GaAlS3 in Cc
functional: DFT-HSE06
net magnetization: 0.00 μB/atom

Y2Ba2S5 in P21/m
functional: DFT-r2SCAN
net magnetization: 0.00 μB/atom

Zn2InN in P3
functional: DFT-r2SCAN
net magnetization: 0.00 μB/atom

YTi15O24 in R-3
functional: r2SCAN+U
net magnetization: 0.38 μB/atom

AlHTe in C2/m
functional: r2SCAN+rVV10
net magnetization: 0.00 μB/atom

VWCr2 in Cmme
functional: DFT-r2SCAN
net magnetization: 0.00 μB/atom

Ru2FeCuO6 in R3
functional: r2SCAN+U
net magnetization: 0.10 μB/atom

CrY6Te2 in P-62m
functional: DFT-r2SCAN
net magnetization: 0.00 μB/atom

Ir2YBa4LiO12 in R-3m
functional: DFT-r2SCAN
net magnetization: 0.00 μB/atom

RhYSb in Pnma
functional: DFT-r2SCAN
net magnetization: 0.00 μB/atom

CuMnC2O6 in C2/m
functional: r2SCAN+U
net magnetization: 0.40 μB/atom

CaF2 (calcium fluoride) in I41/amd
functional: DFT-r2SCAN
net magnetization: 0.00 μB/atom

Si3PCl in C2/m
functional: r2SCAN+rVV10
net magnetization: 0.00 μB/atom

RuAl2O5 in Pnna
functional: DFT-r2SCAN
net magnetization: 0.00 μB/atom

TiPdSb in F-43m
functional: r2SCAN+rVV10
remark: the magnetic order is undecided
net magnetization: 0.00 μB/atom

BiIn5Se in P-1
functional: DFT-r2SCAN
net magnetization: 0.00 μB/atom